Simulation summary

## Sr6Te3Se2S in C2/m
r2SCAN+rVV10 results
mean phonon frequency ⟨ω⟩ for Sr atoms: 112 cm⁻¹
mean phonon frequency ⟨ω⟩ for Te atoms: 96 cm⁻¹
mean phonon frequency ⟨ω⟩ for Se atoms: 118 cm⁻¹
mean phonon frequency ⟨ω⟩ for S atoms: 176 cm⁻¹

## Sc3Se2S in Immm
DFT-r2SCAN results
remark: has imaginary modes
wavenumber of the most imaginary phonon mode: -122 cm⁻¹
max. phonon frequency: 367 cm⁻¹

## Na2CuAs in Cmcm
DFT-r2SCAN results
first-neighbor distance r(Cu–As): 2.32 Å
first-neighbor distance r(Na–As): 3.00 Å

## Ca2PdF6 in Cmce
DFT-r2SCAN results
vibrational Helmholtz energy A_vib at 50 K: 49 meV atom⁻¹
vibrational Helmholtz energy A_vib at 100 K: 47 meV atom⁻¹
vibrational Helmholtz energy A_vib at 200 K: 36 meV atom⁻¹
vibrational Helmholtz energy A_vib at 298 K: 15 meV atom⁻¹
vibrational Helmholtz energy A_vib at 600 K: -87 meV atom⁻¹
vibrational Helmholtz energy A_vib at 1000 K: -281 meV atom⁻¹

## double perovskite Ca2CrSbO6
r2SCAN+U and HSE06 results
static relative permittivity: 14.1

## Mn2VO3(PO4) in Cm
r2SCAN+U results
mean phonon frequency ⟨ω⟩ for Mn atoms: 185 cm⁻¹
mean phonon frequency ⟨ω⟩ for V atoms: 403 cm⁻¹
mean phonon frequency ⟨ω⟩ for P atoms: 629 cm⁻¹
mean phonon frequency ⟨ω⟩ for O atoms: 465 cm⁻¹

## Ca6Sn2NH in Fm-3m, at 300 K
DFT-r2SCAN results
force from third-order IFCs as % of that from second-order IFCs at classical thermal displacements: 16
four-phonon scattering as a percentage of all scattering of heat-carrying phonons: 14
percentage of κ_lat carried by phonon coherences: 6

## ZnP in P-1
DFT-r2SCAN results
remark: without LO-TO splitting
highest Γ-point phonon frequency: 422 cm⁻¹

## Cu2HgSnSe2S2 in C2, electrons
HSE06 + spin-orbit coupling results
thermoelectric power (TEP) at 600 K with doping of 1e+18 per cubic centimetre: -272 μV K⁻¹
thermoelectric power (TEP) at 600 K with doping of 1e+19 per cubic centimetre: -120 μV K⁻¹

## KNa3WO5 in C2/m, holes
HSE06 + spin-orbit coupling results
remark: The holes are so heavy that they may hop rather than move in bands, which the calculation assumes
thermoelectric power (TEP) at 600 K with doping of 1e+18 per cubic centimetre: 808 μV K⁻¹
thermoelectric power (TEP) at 600 K with doping of 1e+19 per cubic centimetre: 610 μV K⁻¹
thermoelectric power (TEP) at 600 K with doping of 1e+20 per cubic centimetre: 411 μV K⁻¹
thermoelectric power (TEP) at 600 K with doping of 1e+21 per cubic centimetre: 211 μV K⁻¹

## KFeBr3 in Pnma
r2SCAN+U+rVV10 results
max. phonon frequency: 242 cm⁻¹
highest LO phonon frequency at Γ: 242 cm⁻¹
DOS-weighted average phonon frequency ωav: 113 cm⁻¹
ΘD from the first moment of the phonon DOS: 217 K
largest phonon band gap: 21 cm⁻¹
ZPE: 21.0 meV atom⁻¹

## Cu3PSe4 in Pmn21
DFT-r2SCAN results
temperature coefficient of the conduction band edge at room temperature (fixed lattice): -0.16 meV/K
fixed-lattice zero-point renormalisation of the conduction band edge: -25 meV
CBM renormalization at room temperature without thermal expansion: -57 meV

## MnPO4 in C2/c
r2SCAN+U results
remark: without LO-TO splitting
highest Γ-point phonon frequency: 1134 cm⁻¹

## Ca3BiN in P6_3/mmc, at 600 K
r2SCAN+rVV10 results
phonon thermal conductivity along the a axis: 1.4 W m⁻¹ K⁻¹
κph ∥ b: 1.4 W m⁻¹ K⁻¹
κ_lat (c axis): 5.5 W m⁻¹ K⁻¹

## Ba2Cu2HfSe5 in C2/m, holes
r2SCAN + spin-orbit coupling results
remark: The undoped crystal's own electrons and holes change the coefficient by 10 μV/K or more up to 10¹⁸ per cm³ at 300 K, up to 10¹⁹ at 600 K and up to 10²⁰ at 900 K, and the second set's often at heavier doping and lower temperature too. Those values, of which some even have their sign reversed, hang on the gap, and on giving electrons and holes the same relaxation time. r2SCAN usually makes a gap too narrow. HSE06 gives these bands a gap of 0.67 eV
thermoelectric power (TEP) at room temperature with doping of 1e+18 per cubic centimetre: 329 μV K⁻¹
thermoelectric power (TEP) at room temperature with doping of 1e+19 per cubic centimetre: 237 μV K⁻¹
thermoelectric power (TEP) at room temperature with doping of 1e+20 per cubic centimetre: 103 μV K⁻¹
thermoelectric power (TEP) at room temperature with doping of 1e+21 per cubic centimetre: 53 μV K⁻¹

## KSmSe2 in R-3m
r2SCAN and r2SCAN+rVV10 results
max. polar LO freq.: 208 cm⁻¹